First-principles data

SrInRuO5 (C2/c) was studied in r²SCAN+rVV10, where its total magnetic moment per atom equals 0.00 μB per atom.
GeTeS (C2/c) was studied in r²SCAN+rVV10, where its total magnetic moment per atom equals 0.00 μB per atom.
Within DFT (r2SCAN), Ag2Cd5SnO8 (I4/mmm) is found to have a total magnetic moment per atom of 0.00 μB per atom.
Within DFT (r2SCAN), SrZr3CS5 (Cmc21) is found to have a total magnetic moment per atom of 0.00 μB per atom.
Within DFT (r2SCAN), YMnC2 (Pnma) is found to have a total magnetic moment per atom of 0.00 μB per atom.
Within HSEsol, LiAlTiSe4 (I-4) is found to have a total magnetic moment per atom of 0.00 μB per atom.
Within r²SCAN+U+rVV10, nickel tellurite (NiTeO3) (Pnma) is found to have a total magnetic moment per atom of 0.00 μB per atom.
CaFe8In4V2O24 (C2/m) was studied in r²SCAN+U, where its total magnetic moment per atom equals 0.00 μB per atom.
Mg2WSe4 (P2) was studied in r²SCAN+rVV10, where its total magnetic moment per atom equals 0.00 μB per atom.
Within vdW-DF3-opt2, BiSb2Te4 (R-3m) is found to have a total magnetic moment per atom of 0.00 μB per atom.
Mg3TaO5 (Cm) was studied in DFT (r2SCAN), where its total magnetic moment per atom equals 0.00 μB per atom.
Tm2Ge3Te6 (C2) was studied in r²SCAN+rVV10 (remark: 4f moments left out), where its total magnetic moment per atom equals 0.00 μB per atom.